DFT results

With r²SCAN+rVV10, we obtain for the reaction In(CH3)2* → InCH3* + CH3* (decomposition of an adsorbed fragment; the group's CH3 moves to a surface Ga atom that is three or more bonds from its site, and its In atom bonds to a surface Ga atom that is three or more bonds from its site) at two bonded surface atoms (Ga-CH3 and P-In(CH3)2) on GaP (110) surface, otherwise clean (1.25 nm² cell) a length of the new C-Ga bond in the product of 1.98 Å and a In-Ga distance in the product between the atoms that were meant to bond of 3.33 Å.